Calculated properties

compound & symmetry & theory & remark & E$_f$ [eV per atom] \\
\hline
MgTaNi2 & Fm-3m & BEEF-vdW & - & -0.2 \\
W$_2$V$_4$C$_5$Si & P3m1, no. 156 & HSE06 & doubtful: it includes the strain energy of another functional's geometry & -0.2 \\
MoWOF$_8$ & Cm, no. 8 & LDA & doubtful: it includes the strain energy of another functional's geometry & -2.7 \\
Ru-Rh-Zn-Sn compound RuRhZnSn & F$\bar{4}$3m, no. 216 & MACE-MPA-0 (machine-learned potential) & - & -0.3 \\
ReMo$_3$S$_4$Se$_2$Te$_2$ & P3m1, no. 156 & HSE06+D3(BJ) & - & -0.6 \\
tantalum niobium vanadium carbide (Ta$_2$Nb$_3$VC$_6$) & P3m1, no. 156 & PBEsol & - & -0.6 \\
Ru-Pt compound Ru$_2$Pt & C2/c, no. 15 & PET-OMat-S (machine-learned potential) & - & 0.0 \\
Ba1 N2 Ti1 & P4/nmm & HSE06 & - & -1.4 \\